Simulation summary

## MgCdZn₂Te₄ (11-20) surface (P3m1, No. 156), 6.6 Å thick layer
vdW-DF2 results
remark: doubtful: it includes the strain energy of another functional's geometry
E_surf: 0.26 J m-2

## TaMo (110) surface (P4mm, No. 99), 9.0 Å thick layer
HSE06 results
near-Fermi-level density of states (DOS, window half-width ≈ 0.2 eV): 0.644 states/eV per atom

## LaFe₂ (Fd-3m, No. 227), neutral vacant La site, 24-site supercell
PBEsol+DMFT results
maximum PM-phase persistent d-shell moment: 1.799 Bohr magnetons
largest instantaneous d-shell magnetic moment: 2.378 Bohr magnetons

## A15 Nb₃Pt
HSE12s results
near-Fermi-level density of states (DOS, window half-width ≈ 0.4 eV): 0.891 states/eV per atom

## CaPtAs (11-20) surface (P-6m2, No. 187), 4.2 Å thick layer
PBEsol results
near-Fermi-level density of states (DOS, window half-width ≈ 0.2 eV): 0.672 states/eV per atom

## TiNb₄Mo₅ (P4/mmm, No. 123)
PBEsol results
average volume per atom: 16.1 Å^3/atom

## RaBe₂P₂ (100) surface (I4/mmm, No. 139), 11.3 Å thick layer
HSE06 results
IP: 4.17 eV

## RbK₂SbBr₆ (R3, No. 146), Te incorporated on the Br sublattice (site 2 of 2), substitution level 1/18
PBEsol results
mean distance between the dopant and the closest atom: 2.836 Å
per-atom volume change ΔV/V_0: -2.948 %

## Sc₃RuPt₂ (P-3m1, No. 164)
PBEsol results
wavenumber of the lowest-lying optical phonon at the Brillouin zone centre (negative if imaginary): 83.96 cm^-1

## Cs₆Li₆Fe₆AsS₁₁ (P1, No. 1)
HSE06 results
remark: doubtful
calculated maximum bandgap in the neighbourhood of the Fermi energy: 1.157 eV

## Na2UO4 (Pbam), (100) surface, 8.5 Å film
r²SCAN results
calculated direct band gap: 1.831 eV

## gold (311) surface (Im-3m, No. 229), 9.3 Å thick layer
HSE06 results
E_vac − E_F: 5.15 eV
lab value: Au (Fm-3m): work function = 4.9 eV (value at 0 K)

## BaGaSnSb₃ (P2₁/m, No. 11)
GAM results
near-Fermi-level density of states (DOS, window half-width ≈ 0.4 eV): 0.286 states/eV per atom

## CaSn2 (R-3m), In substituting for Sn (6-fold site), 1 in 16
rVV10 results
near-Fermi-level density of states (DOS, window half-width ≈ 0.4 eV): 0.155 states/eV per atom

## CrMnIrSi, (110) slab, ≈8 Å thick, Cr → V substitution at the outermost Cr sites
SOGGA results
remark: doubtful
total magnetic moment per atom: 0.34 Bohr magnetons per atom

## Sr3InAlSi2 (Imm2)
r²SCAN results
average volume per atom: 29.0 Å^3/atom

## sodium aurate (Cmcm, No. 63), Ni incorporated on the Au sublattice, substitution level 1/8
DD-RSH-CAM results
calculated HOMO-LUMO gap: 3.796 eV
total magnetization of the cell: 1 Bohr magnetons
highest spin moment of any atom: 1.284 Bohr magnetons

## Ti₃Co₃RuAl (C222₁, No. 20)
r²SCAN results
total magnetic moment per atom: 0.25 Bohr magnetons per atom

## CaYAu₂Ga₄ (Amm2, No. 38), neutral vacant Ga site (site 1 of 2), 32-atom simulation cell, with respect to the elemental phases
PET-OMat-S (machine-learned potential) results
energy of formation: 1.14 eV

## CoTeBr (C2/m, No. 12)
N12-SX results
calculated electronic band gap: 1.38 eV

## Cs2SnZn2Te4 (C2/m), (010) surface, 6.7 Å film
N12-SX results
calculated electronic band gap: 1.76 eV

## MgGeP2 (I-42d), Si substituting for Mg, 1 in 8
r²SCAN results
substitution energy E_sub: 2.68 eV

## MnNi3 (I4/mmm), (100) surface, 5.3 Å film
PBEsol results
total magnetic moment per atom: 1.28 Bohr magnetons per atom

## K₂Sc₂As₂O (I4/mmm, No. 139)
HSE06 results
calculated maximum bandgap in the neighbourhood of the Fermi energy: 0.598 eV
calculated HOMO-LUMO gap: 0.598 eV

## ScPd₂Cu (100) surface (I4/mmm, No. 139), 4.0 Å thick layer
HSE06 results
calculated electronic band gap: 0.00 eV

## Ba₂SrV₃O₉ (P-3m1, No. 164)
r²SCAN results
total magnetic moment per atom: 0.20 Bohr magnetons per atom

## KN₂O₂SF₅ (P2₁/m, No. 11), P incorporated on the O sublattice (2-fold site), substitution level 1/8
rVV10 results
remark: doubtful
calculated maximum bandgap in the neighbourhood of the Fermi energy: 1.179 eV

## VMoMn₄ (F-43m, No. 216), neutral vacant vanadium site, 24-atom simulation cell, with respect to the elemental phases
LDA results
remark: doubtful: it includes the strain energy of another functional's geometry
energy of formation: 3.74 eV

## Ti₆IrGe₂ (P-62m, No. 189)
r²SCAN+SOC results
near-Fermi-level density of states (DOS, window half-width ≈ 0.4 eV): 0.963 states/eV per atom

## Mg₂Ti₄CN (11-20) surface (P-3m1, No. 164), 4.6 Å thick layer
HSE06 results
E_vac − E_F: 3.41 eV

## Y₂RuFe₃ (10-10) surface (P6₃/mmc, No. 194), 8.7 Å thick layer
HSE06 results
remark: doubtful: it includes the strain energy of another functional's geometry
E_surf: 1.13 J m-2

## Ni4Zn (R-3m), neutral Ni vacancy (next to 12 Ni), 35-atom cell, Ni-rich
r²SCAN results
remark: doubtful
energy of formation: 1.63 eV